First-principles data

PBEsol predicts that the (110) surface of Ti4Rh5Al (P4/mmm) (4.1 Å film) has an E$_{vac}$ − E$_{F}$ of 4.39 eV.
r2SCAN predicts that an atomically thin sheet of HfMoSn$_{2}$Se$_{8}$ (C2/m, No. 12) (2L) (remark: not the ground state) has an E$_{vac}$ − E$_{F}$ of 6.00 eV.
PBEsol predicts that Zr$_{2}$WSi$_{2}$ (100) (P4/mbm, No. 127) (10.0-Å-thick slab) has an E$_{vac}$ − E$_{F}$ of 3.97 eV.
PBEsol gives Sc$_{3}$Se (001) (Cmcm, No. 63) (8.5-Å-thick slab) an E$_{vac}$ − E$_{F}$ of 3.23 eV.
r2SCAN+SOC gives Y$_{5}$CuTe$_{4}$ (110) (I4/m, No. 87) (13.4-Å-thick slab) an E$_{vac}$ − E$_{F}$ of 3.41 eV.
PBEsol gives the (100) surface of YNiGe3 (Cmmm) (6.1 Å film) an E$_{vac}$ − E$_{F}$ of 4.35 eV.
BEEF-vdW predicts that LiYCu$_{2}$P$_{2}$ (10-10) (P-3m1, No. 164) (10.2-Å-thick slab) has an E$_{vac}$ − E$_{F}$ of 4.73 eV.
vdW-DF-cx predicts that the (100) surface of ScNi2P2 (I4/mmm) (7.4 Å film) has an E$_{vac}$ − E$_{F}$ of 4.38 eV.
PBEsol predicts that CaPd$_{4}$In$_{2}$ (100) (P4$_{2}$/mnm, No. 136) (11.7-Å-thick slab) has an E$_{vac}$ − E$_{F}$ of 3.61 eV.
HISS+SOC gives the (100) surface of BaMgAgGe2 (I-4m2) (6.8 Å film) an E$_{vac}$ − E$_{F}$ of 3.55 eV.
PBEsol gives BaNiSb (110) (P2$_{1}$3, No. 198) (9.7-Å-thick slab) an E$_{vac}$ − E$_{F}$ of 2.54 eV.
PBEsol gives Ti$_{3}$InN (100) (C2/m, No. 12) (8.9-Å-thick slab) an E$_{vac}$ − E$_{F}$ of 3.96 eV.
optB88-vdW predicts that PdAg$_{4}$Sn (010) (C2/m, No. 12) (8.5-Å-thick slab) has an E$_{vac}$ − E$_{F}$ of 4.64 eV.
HSE06 gives SrCa$_{2}$Al (110) (P4mm, No. 99) (5.4-Å-thick slab) an E$_{vac}$ − E$_{F}$ of 2.75 eV.
SG4 gives ScNi$_{5}$Al$_{4}$ (110) (P4/mmm, No. 123) (8.2-Å-thick slab) an E$_{vac}$ − E$_{F}$ of 4.27 eV.
HSE06 gives the (100) surface of AuSn5P4 (I4/mmm) (3.9 Å film) an E$_{vac}$ − E$_{F}$ of 4.73 eV.